DFT results

At the r2SCAN+rVV10 with PBEsol's Born charges and ε∞ level, the rutile modification of TiO₂ ((001) film clamped to the lattice of IrO2, space group P42/mnm, the ideal rutile cell's axes a ≤ b, single domain at 0 K and fixed strain) (remark: this method missed its lab check; undoped rutile TiO2 comes out much too soft) shows a directionally averaged static relative permittivity εr of 191, a static dielectric constant εs normal to the film plane of 252, a static k-value in the a direction of 161, a static dielectric tensor component εbb of 161 and a static relative permittivity along the c axis of 252.

At the DFT-PBEsol level, Dy-doped tetragonal (P42/nmc) ZrO₂ with Dy on 18.8% of cation sites and compensating vacancies on 4.69% of O sites (zero pressure, one Zr₂₆Dy₆O₆₁ SQS) (remark: the same calculation in r2SCAN+rVV10 missed its lab check; the tetragonal cell is distorted, and is tetragonal only on average; nearer to cubic than to tetragonal) shows a tr(ε^S)/3 (static, relative) of 35.6, a smallest principal value of εr^S (static) of 33.4, an intermediate principal low-frequency dielectric constant at constant strain, ionic plus electronic of 35.7 and a largest principal static relative permittivity ε^S of 37.7.

At the DFT (r2SCAN) level, tetragonal (P42/nmc) Hf0.5Zr0.5O2 with Ba on 3.12% of the cation sites and compensating vacancies on 1.56% of the O sites (clamped to the polar phase's (111) plane at +1% biaxial strain, in its own lowest orientation, one quasi-random Zr16Hf15BaO63 cell) (remark: the same calculation in r2SCAN+rVV10 missed its lab check; the tetragonal cell is distorted, and is tetragonal only on average) shows a tr(ε^S)/3 (static, relative) of 35.8, a static κ normal to the film at fixed strain, fourfold axis about 55° off the film normal of 34.5, a smallest principal value of εr^S (static) of 28.4, an intermediate principal low-frequency dielectric constant at constant strain, ionic plus electronic of 33.8 and a largest principal static relative permittivity ε^S of 45.2.

According to DFT-PBEsol, ZrO₂ (polar orthorhombic Pca2₁) doped with Lu on 6.25% of the cation sublattice and charge-balanced by vacancies on 1.56% of O sites ((001) film, 0% biaxial strain, one Zr₃₀Lu₂O₆₃ SQS) (remark: not checked against measurements) has a tr(ε^S)/3 (static, relative) of 26.1, an εzz^S (static, z along the film normal) of 28.0, a mean electronic dielectric constant of 5.43, a static dielectric constant along the long a axis at fixed strain of 22.2, a strain-clamped static dielectric constant εbb of 28.0 and a clamped static relative permittivity along the polar axis c of 28.0.

At the DFT (LDA) level, Ce-alloyed anatase TiO₂ with 1 Ce on the Ti sublattice per 8 formula units (stress-free, space group Cmm2, the ideal anatase cell's axes a ≤ b, single domain at 0 K and fixed strain) (remark: the same calculation in r2SCAN+rVV10 missed its lab check; a very soft mode makes the permittivity uncertain along one axis; functionals give different space groups; the cell is polar, so this may be a frozen ferroelectric's response) shows a directionally averaged static relative permittivity εr of 62.7, a static k-value in the a direction of 93.2, a static dielectric tensor component εbb of 70.3 and a static relative permittivity along the c axis of 24.5.

At the r2SCAN+rVV10 level, ZrO₂ (polar orthorhombic Pca2₁) doped with Sc on 6.25% of the cation sublattice and charge-balanced by vacancies on 1.56% of O sites ((111) film, 0% biaxial strain, one Zr₃₀Sc₂O₆₃ SQS) (remark: not checked against measurements) shows a tr(ε^S)/3 (static, relative) of 24.9, an εzz^S (static, z along the film normal) of 24.5, a mean electronic dielectric constant of 5.00, a static dielectric constant along the long a axis at fixed strain of 21.1, a strain-clamped static dielectric constant εbb of 26.0 and a clamped static relative permittivity along the polar axis c of 27.5.

At the DFT (r2SCAN) level, O-deficient, La-doped monoclinic Hf₀.₅Zr₀.₅O₂ (P21/c), 18.8% of cation sites holding La and 4.69% of O sites empty for charge neutrality (zero pressure, one Hf₁₃Zr₁₃La₆O₆₁ SQS) (remark: the monoclinic phase is strongly distorted) shows a tr(ε^S)/3 (static, relative) of 20.8, a smallest principal value of εr^S (static) of 17.8, an intermediate principal low-frequency dielectric constant at constant strain, ionic plus electronic of 21.1 and a largest principal static relative permittivity ε^S of 23.4.

According to r2SCAN+rVV10 with PBEsol's Born charges and ε∞, perovskite SrHfO3 with 2 N for O and 1 O vacancy in 8 formula units (lowest arrangement found, stress-free, space group P1, pseudocubic axes a ≤ b ≤ c, single domain at 0 K and fixed strain) (remark: this method missed its lab check) has a directionally averaged static relative permittivity εr of 26.8, a static k-value in the a direction of 27.0, a static dielectric tensor component εbb of 27.7 and a static relative permittivity along the c axis of 25.7.

At the DFT (r2SCAN) level, tetragonal (P42/nmc) ZrO2 (clamped to the polar phase's (111) plane at -3% biaxial strain, in its own lowest orientation) (remark: the same calculation in r2SCAN+rVV10 missed its lab check; the tetragonal cell is distorted, and is tetragonal only on average) shows a tr(ε^S)/3 (static, relative) of 22.2, a static κ normal to the film at fixed strain, fourfold axis about 55° off the film normal of 13.9, a smallest principal value of εr^S (static) of 13.5, an intermediate principal low-frequency dielectric constant at constant strain, ionic plus electronic of 18.0 and a largest principal static relative permittivity ε^S of 35.1.

According to DFT-PBEsol, tetragonal (P42/nmc) HfO2 with N on 3.12% of the anion sites and F on 3.12% of the anion sites (no external stress, supercell composition Hf₃₂O₆₀N₂F₂) (remark: the same calculation in r2SCAN+rVV10 missed its lab check; the tetragonal cell is distorted, and is tetragonal only on average) has a tr(ε^S)/3 (static, relative) of 29.6, a smallest principal value of εr^S (static) of 20.4, an intermediate principal low-frequency dielectric constant at constant strain, ionic plus electronic of 32.8 and a largest principal static relative permittivity ε^S of 35.7.

According to DFT-PBEsol, tetragonal (P42/nmc) HfO2 with N on 3.12% of the anion sites and compensating vacancies on 1.56% of the O sites (clamped to the polar phase's (111) plane at +2% biaxial strain, in its own lowest orientation, Hf32O61N2 cell) (remark: the same calculation in r2SCAN+rVV10 missed its lab check; the tetragonal cell is distorted, and is tetragonal only on average) has a tr(ε^S)/3 (static, relative) of 28.3, a static κ normal to the film at fixed strain, fourfold axis about 55° off the film normal of 26.1, a smallest principal value of εr^S (static) of 21.5, an intermediate principal low-frequency dielectric constant at constant strain, ionic plus electronic of 30.7 and a largest principal static relative permittivity ε^S of 32.7.

According to DFT (r2SCAN), monoclinic (P21/c) ZrO2 with La on 12.5% of the cation sites and compensating vacancies on 3.12% of the O sites (clamped to the polar phase's (001) plane at -2% biaxial strain, in its own lowest orientation, one quasi-random Zr28La4O62 cell) (remark: not checked against measurements) has a tr(ε^S)/3 (static, relative) of 22.5, a clamped out-of-plane static dielectric constant with the long axis normal to the film and the 2-fold axis in-plane of 19.1, a mean electronic dielectric constant of 4.77, a smallest principal value of εr^S (static) of 19.0, an intermediate principal low-frequency dielectric constant at constant strain, ionic plus electronic of 21.6 and a largest principal static relative permittivity ε^S of 26.9.

According to DFT (r2SCAN), polar orthorhombic (Pca21) HfO₂ with Lu on 12.5% of the cation sites and Nb on 12.5% of the cation sites (zero pressure, one Hf₂₄Lu₄Nb₄O₆₄ SQS) has a tr(ε^S)/3 (static, relative) of 23.9, a static dielectric constant along the long a axis at fixed strain of 21.0, a strain-clamped static dielectric constant εbb of 26.2 and a clamped static relative permittivity along the polar axis c of 24.5.

At the hybrid DFT (HSE06) level, the monoclinic P21/c polymorph of HfO₂ doped with aluminum (6.25% of metal sites, each cation plane normal to the polar phase's b axis filled before the adjacent one is started) and compensated by oxygen vacancies (1.56% of oxygen sites) (no external stress, supercell composition Hf₃₀Al₂O₆₃) shows a tr(ε^S)/3 (static, relative) of 16.9, a smallest principal value of εr^S (static) of 14.6, an intermediate principal low-frequency dielectric constant at constant strain, ionic plus electronic of 17.3 and a largest principal static relative permittivity ε^S of 18.8.

According to DFT (LDA), tetragonal (P42/nmc) Hf0.5Zr0.5O2 with uncompensated vacancies on 3.12% of the O sites (clamped to the polar phase's (111) plane at 0% biaxial strain, in its own lowest orientation, one quasi-random Hf16Zr16O62 cell) (remark: the same calculation in r2SCAN+rVV10 missed its lab check) has a tr(ε^S)/3 (static, relative) of 48.3, a static κ normal to the film at fixed strain, fourfold axis about 55° off the film normal of 50.6, a smallest principal value of εr^S (static) of 19.5, an intermediate principal low-frequency dielectric constant at constant strain, ionic plus electronic of 56.0 and a largest principal static relative permittivity ε^S of 69.4.

According to DFT (LDA), monoclinic (P21/c) Hf₀.₅Zr₀.₅O₂ where La and Al occupy 6.25% and 6.25% of the cation sites and compensating vacancies occupy 3.12% of the O sites (zero pressure, one Hf₁₄Zr₁₄La₂Al₂O₆₂ SQS) has a tr(ε^S)/3 (static, relative) of 20.0, a smallest principal value of εr^S (static) of 17.2, an intermediate principal low-frequency dielectric constant at constant strain, ionic plus electronic of 20.5 and a largest principal static relative permittivity ε^S of 22.2.

At the r2SCAN+rVV10 with PBEsol's Born charges and ε∞ level, Al-substituted rutile TiO₂ (12-f.u. supercell, 4 Al_Ti, 2 oxygen vacancies) (one quasi-random cell, stress-free, space group Pm, the ideal rutile cell's axes a ≤ b, single domain at 0 K and fixed strain) (remark: this method missed its lab check; undoped rutile TiO2 comes out much too soft) shows a directionally averaged static relative permittivity εr of 36.8, a static k-value in the a direction of 38.3, a static dielectric tensor component εbb of 38.3 and a static relative permittivity along the c axis of 34.0.

According to hybrid DFT (HSE06), polar orthorhombic (Pca21) ZrO2 with La on 6.25% of the cation sites, Gd on 6.25% of the cation sites and compensating vacancies on 3.12% of the O sites (stress-free, one quasi-random Zr28La2Gd2O62 cell) (remark: the polar phase is strongly distorted; linear only in small fields) has a tr(ε^S)/3 (static, relative) of 27.7, a static dielectric constant along the long a axis at fixed strain of 22.3, a strain-clamped static dielectric constant εbb of 27.8 and a clamped static relative permittivity along the polar axis c of 33.2.

According to DFT (LDA), O-deficient, La-doped monoclinic ZrO₂ (P21/c), 6.25% of cation sites holding La and 1.56% of O sites empty for charge neutrality (polar-phase (001) in-plane lattice, ε∥ = -2%, this phase in its lowest-energy epitaxial orientation, single quasirandom Zr₃₀La₂O₆₃ supercell) (remark: not checked against measurements) has a tr(ε^S)/3 (static, relative) of 19.3, a clamped out-of-plane static dielectric constant with the long axis normal to the film and the 2-fold axis in-plane of 16.7, a mean electronic dielectric constant of 5.33, a smallest principal value of εr^S (static) of 16.6, an intermediate principal low-frequency dielectric constant at constant strain, ionic plus electronic of 20.1 and a largest principal static relative permittivity ε^S of 21.3.

According to r2SCAN+rVV10 with PBEsol's Born charges and ε∞, (Pb, Ta) co-doped anatase TiO₂ (1 Pb_Ti + 2 Ta_Ti in 8 f.u.) (lowest-energy configuration in the search, zero-stress geometry, symmetry P2, a ≤ b along the parent anatase axes, single-domain crystal at constant strain, 0 K) (remark: this method missed its lab check; functionals disagree on how polar it is) has a directionally averaged static relative permittivity εr of 34.8, a static k-value in the a direction of 39.5, a static dielectric tensor component εbb of 39.5 and a static relative permittivity along the c axis of 25.4.

According to DFT (r2SCAN), Y-doped tetragonal (P42/nmc) HfO₂ with Y on 6.25% of cation sites and compensating vacancies on 1.56% of O sites (zero pressure, one Hf₃₀Y₂O₆₃ SQS) (remark: the same calculation in r2SCAN+rVV10 missed its lab check; the tetragonal cell is distorted, and is tetragonal only on average; linear only in small fields; functionals disagree widely) has a tr(ε^S)/3 (static, relative) of 31.0, a smallest principal value of εr^S (static) of 20.7, an intermediate principal low-frequency dielectric constant at constant strain, ionic plus electronic of 33.3 and a largest principal static relative permittivity ε^S of 38.9.

At the r2SCAN+rVV10 level, Ca-doped tetragonal (P42/nmc) Hf₀.₅Zr₀.₅O₂ with Ca on 3.12% of cation sites and compensating vacancies on 1.56% of O sites (polar-phase (111) in-plane lattice, ε∥ = +1%, this phase in its lowest-energy epitaxial orientation, single quasirandom Zr₁₆Hf₁₅CaO₆₃ supercell) (remark: this method missed its lab check) shows a tr(ε^S)/3 (static, relative) of 66.7, a static κ normal to the film at fixed strain, fourfold axis about 55° off the film normal of 36.2, a smallest principal value of εr^S (static) of 20.3, an intermediate principal low-frequency dielectric constant at constant strain, ionic plus electronic of 47.0 and a largest principal static relative permittivity ε^S of 132.8.

At the DFT (r2SCAN) level, Hf₀.₅Zr₀.₅O₂ (polar orthorhombic Pca2₁) doped with Sr on 3.12% of the cation sublattice and charge-balanced by vacancies on 1.56% of O sites ((001) film, 0% biaxial strain, one Zr₁₆Hf₁₅SrO₆₃ SQS) (remark: not checked against measurements) shows a tr(ε^S)/3 (static, relative) of 23.9, an εzz^S (static, z along the film normal) of 25.5, a mean electronic dielectric constant of 4.82, a static dielectric constant along the long a axis at fixed strain of 20.8, a strain-clamped static dielectric constant εbb of 25.3 and a clamped static relative permittivity along the polar axis c of 25.5.

At the hybrid DFT (HSE06) level, polar o-phase HfO₂ (Pca2_1) doped with Sc on 6.25% of cation sites, with 1.56% of the O sites vacant for charge compensation and a further 3.12% vacant uncompensated (zero pressure, one Hf₃₀Sc₂O₆₁ SQS) (remark: not checked against measurements) shows a tr(ε^S)/3 (static, relative) of 20.9, a mean electronic dielectric constant of 4.68, a static dielectric constant along the long a axis at fixed strain of 18.5, a strain-clamped static dielectric constant εbb of 22.0 and a clamped static relative permittivity along the polar axis c of 22.2.

According to r2SCAN+rVV10, orthorhombic Pca2₁ Hf₀.₅Zr₀.₅O₂ ((111) film, -3% biaxial strain, one Hf₁₆Zr₁₆O₆₄ SQS) (remark: not checked against measurements) has a tr(ε^S)/3 (static, relative) of 21.6, an εzz^S (static, z along the film normal) of 23.4, a mean electronic dielectric constant of 4.92, a static dielectric constant along the long a axis at fixed strain of 18.6, a strain-clamped static dielectric constant εbb of 22.5 and a clamped static relative permittivity along the polar axis c of 23.7.

According to DFT (LDA), HfO₂:Y,Ta (6.25 and 6.25 cat%, respectively) in the monoclinic P21/c phase (polar-phase (001) in-plane lattice, ε∥ = -2%, this phase in its lowest-energy epitaxial orientation, single quasirandom Hf₂₈Y₂Ta₂O₆₄ supercell) (remark: not checked against measurements) has a tr(ε^S)/3 (static, relative) of 17.1, a clamped out-of-plane static dielectric constant with the long axis normal to the film and the 2-fold axis in-plane of 14.5, a mean electronic dielectric constant of 5.06, a smallest principal value of εr^S (static) of 14.2, an intermediate principal low-frequency dielectric constant at constant strain, ionic plus electronic of 18.0 and a largest principal static relative permittivity ε^S of 19.1.

At the DFT-PBEsol level, ZrO₂ (polar orthorhombic Pca2₁) doped with Mg on 3.12% of the cation sublattice and charge-balanced by vacancies on 1.56% of O sites ((001) film, -3% biaxial strain, one Zr₃₁MgO₆₃ SQS) (remark: not checked against measurements) shows a tr(ε^S)/3 (static, relative) of 24.5, an εzz^S (static, z along the film normal) of 28.5, a mean electronic dielectric constant of 5.45, a static dielectric constant along the long a axis at fixed strain of 20.4, a strain-clamped static dielectric constant εbb of 24.7 and a clamped static relative permittivity along the polar axis c of 28.5.

According to r2SCAN+rVV10 with PBEsol's Born charges and ε∞, TiO₂ (anatase) (film orientation: (101), biaxial strain: -0.5%, SG: C2/m, axes: ideal anatase cell, T: 0 K, single domain, constant strain) (remark: this method missed its lab check) has a directionally averaged static relative permittivity εr of 46.5, a static dielectric constant εs normal to the film plane of 56.1, a static k-value in the a direction of 59.4, a static dielectric tensor component εbb of 52.7 and a static relative permittivity along the c axis of 27.3.

According to DFT-PBEsol, HfO₂ (polar orthorhombic Pca2₁) doped with Er on 6.25% of the cation sublattice and charge-balanced by vacancies on 1.56% of O sites ((111) film, -2% biaxial strain, one Hf₃₀Er₂O₆₃ SQS) (remark: not checked against measurements) has a tr(ε^S)/3 (static, relative) of 21.2, an εzz^S (static, z along the film normal) of 22.3, a mean electronic dielectric constant of 5.08, a static dielectric constant along the long a axis at fixed strain of 18.8, a strain-clamped static dielectric constant εbb of 22.7 and a clamped static relative permittivity along the polar axis c of 22.2.

According to r2SCAN+rVV10, polar orthorhombic (Pca21) Hf₀.₅Zr₀.₅O₂ with Ga on 12.5% of the cation sites and Nb on 12.5% of the cation sites (zero pressure, one Hf₁₂Zr₁₂Ga₄Nb₄O₆₄ SQS) has a tr(ε^S)/3 (static, relative) of 27.0, a static dielectric constant along the long a axis at fixed strain of 20.3, a strain-clamped static dielectric constant εbb of 29.6 and a clamped static relative permittivity along the polar axis c of 30.9.

At the r2SCAN+rVV10 level, polar orthorhombic (Pca21) HfO₂ with Lu on 3.12% of the cation sites and Nb on 3.12% of the cation sites (zero pressure, one Hf₃₀LuNbO₆₄ SQS) shows a tr(ε^S)/3 (static, relative) of 21.4, a static dielectric constant along the long a axis at fixed strain of 19.2, a strain-clamped static dielectric constant εbb of 23.3 and a clamped static relative permittivity along the polar axis c of 21.8.

According to r2SCAN+rVV10 with PBEsol's Born charges and ε∞, a periodic (100) heterostructure of rutile-structured TiO₂ and SnO₂ (2 and 2 cation planes in turn, stress-free, space group Pc, the ideal rutile cell's axes, single domain at 0 K and fixed strain) (remark: this method missed its lab check; the cell is polar, so this may be a frozen ferroelectric's response; undoped rutile TiO2 comes out much too soft) has a directionally averaged static relative permittivity εr of 34.7, an out-of-plane εs of 20.8, a static k-value in the a direction of 20.8, a static dielectric tensor component εbb of 31.5 and a static relative permittivity along the c axis of 52.0.